When the (010) surface of CaLa2Pt2PdSn3 (Amm2) (13.1 Å film) is calculated with HSE06, the density of states within about 0.2 eV of the Fermi level is 0.352 states/eV per atom. When the (110) surface of TaRu3Al2 (P4/mmm) (8.7 Å film) is calculated with r2SCAN+SOC (remark: doubtful), the density of states within about 0.2 eV of the Fermi level is 0.679 states/eV per atom. When the (10-11) surface of RhPd (P-3m1) (9.1 Å film) is calculated with TM, the density of states within about 0.2 eV of the Fermi level is 1.872 states/eV per atom. We ran HSE06 on U<sub>2</sub>BiN<sub>2</sub> (I4/mmm, tetragonal) and found that its density of states within about 0.2 eV of the Fermi level is 0.518 states/eV per atom, its spin polarisation near the Fermi level is 55.58 % and its largest spin moment on one atom is 1.384 μB. When a (001) slab of Ca<sub>8</sub>Y (I4/mmm, tetragonal) (film 10.9 angstroms in thickness) is calculated with vdW-DF2 (remark: doubtful), the density of states within about 0.2 eV of the Fermi level is 1.567 states/eV per atom. When CrNi<sub>5</sub>Zn<sub>4</sub> (P4/mmm, tetragonal) is calculated with r2SCAN, the density of states within about 0.2 eV of the Fermi level is 0.535 states/eV per atom. We ran LDA on Hf<sub>2</sub>ZnIn (P4/mmm, tetragonal) and found that its density of states within about 0.2 eV of the Fermi level is 0.804 states/eV per atom, its shear modulus (Hill average) is 53.27 GPa, its Young's modulus (Hill average) is 139.7 GPa, its elastic constant C11 is 174.1 GPa, its elastic constant C12 is 96.01 GPa and its elastic constant C13 is 99.42 GPa. We ran optB88-vdW on a (010) slab of Au<sub>3</sub>In<sub>4</sub>Sb<sub>2</sub> (Immm, orthorhombic) (film 9.4 angstroms in thickness) and found that its density of states within about 0.2 eV of the Fermi level is 0.362 states/eV per atom. When a slab model of the (110) surface of BaVS<sub>3</sub> (about 11 Å thick, with tellurium in place of the outermost sulfur) is calculated with vdW-DF-cx, the density of states within about 0.2 eV of the Fermi level is 0.606 states/eV per atom, the spin polarisation near the Fermi level is 71.36 % and the largest spin moment on one atom is 0.544 μB. When a (10-10) slab of Pd<sub>6</sub>Ge<sub>2</sub>Sb (P-62m, hexagonal) (film 18.5 angstroms in thickness) is calculated with r2SCAN+SOC, the density of states within about 0.2 eV of the Fermi level is 0.213 states/eV per atom. When a (11-20) slab of Hf<sub>4</sub>SbAsP<sub>2</sub> (P-6m2, hexagonal) (film 7.4 angstroms in thickness) is calculated with HSE06, the density of states within about 0.2 eV of the Fermi level is 0.420 states/eV per atom. When a (11-20) slab of SrGa<sub>5</sub> (P6/mmm, hexagonal) (film 11.4 angstroms in thickness) is calculated with vdW-DF2 (remark: doubtful), the density of states within about 0.2 eV of the Fermi level is 0.550 states/eV per atom. We ran PBEsol on a (110) slab of TiRh<sub>2</sub>Al<sub>3</sub> (P4/mmm, tetragonal) (film 8.3 angstroms in thickness) and found that its density of states within about 0.2 eV of the Fermi level is 0.657 states/eV per atom. We ran HSE06 on a (11-20) slab of VCo<sub>2</sub>Si<sub>3</sub> (R3m, rhombohedral) (film 7.5 angstroms in thickness) and found that its density of states within about 0.2 eV of the Fermi level is 0.370 states/eV per atom. When a (001) slab of HgCd<sub>2</sub> (I4/mmm, tetragonal) (film 4.3 angstroms in thickness) is calculated with TASK, the density of states within about 0.2 eV of the Fermi level is 0.269 states/eV per atom. When SnSiTe<sub>3</sub> (P-31m, trigonal) is calculated with r2SCAN+rVV10, the density of states within about 0.2 eV of the Fermi level is 0.377 states/eV per atom.